- Pd15AuSn4 (P4/mmm), neutral Pd-on-Sn antisite (site 2 of 2), 40-atom cell: DFT (r2SCAN) mean outward shift of the defect site's first shell of neighbours -0.007 Å, largest shift of a host atom 0.059 Å
- ordered Mg0.75Zn0.25La (P4/mmm, tetragonal), neutral Mg-site vacancy (8-fold site), supercell size: 32 atoms, reference: pure elements: DFT (r2SCAN) defect formation energy 1.30 eV